## tetragonal HfSnGe₂O₈ [I4̄, #82], uniaxial [001] strain of +1.6%, laterally clamped
PBEsol results
computed minimum direct energy gap: 2.269 eV